Calculated properties

r²SCAN+rVV10 predicts that ThPt₃Hg(001) surface (space group I4/mmm, No. 139) (terminated at a different atomic plane) has a workfunction of 3.8 eV. r²SCAN+rVV10 gives BaBi₃(100) surface (space group Pm-3m, No. 221) a workfunction of 4.1 eV.